First-principles data

Calculations on Cs15AgPd8I16Cl32 (C2) with HSEsol yield a ρ_calc of 4.30 g/cm^3 and a decomposition energy (negative if stable) of 11 meV atom⁻¹.

Calculations on Mo7Se8 (P31, trigonal) with r²SCAN (remark: the magnetic order is undecided) yield a magnetic moment per atom of 0.13 Bohr magnetons per atom.

Calculations on the (211) face of Ni2AlSi (Fm-3m, cubic) (without spin polarization) with r²SCAN yield a surface energy γ of 1.66 J m⁻².

Calculations on Pr4YPt2Bi (I4/mcm, tetragonal) with r²SCAN (remark: 4f moments left out) yield a magnetic moment per atom of 0.00 Bohr magnetons per atom.

Calculations on the (001) face of B-Nb2O5 (C2/c, monoclinic) with r²SCAN+rVV10 yield a surface energy γ of 1.08 J m⁻².

Calculations on Tl2Rh5O10 (P21/m, monoclinic) with r²SCAN yield a formation energy per atom of -0.88 eV/atom.

With r²SCAN+U, we obtain for V_{W}⁰ in Hf3WMo(PO4)6 (R3, rhombohedral) a vacancy-induced change in total magnetic moment of 0.00 μB.

Calculations on the (111) face of Ba2SrSi4 (P42/mnm, tetragonal) with r²SCAN yield a surface energy γ of 0.55 J m⁻².

With r²SCAN+rVV10, we obtain for AgAuF4 (Cmc21, orthorhombic) a magnetic moment per atom of 0.00 Bohr magnetons per atom.

With PBEsol, we obtain for In6Zr9N13 (P-3m1) a ρ_calc of 6.69 g/cm^3, a decomposition energy (negative if stable) of 47 meV atom⁻¹ and a DOS at the Fermi level of 0.14 per eV per atom.

With r²SCAN+rVV10, we obtain for Hg5In2S8 (I-4m2, tetragonal) a magnetic moment per atom of 0.00 Bohr magnetons per atom.

With r²SCAN, we obtain for K2PtAu3 (R-3m) a formation energy per atom of -0.33 eV/atom.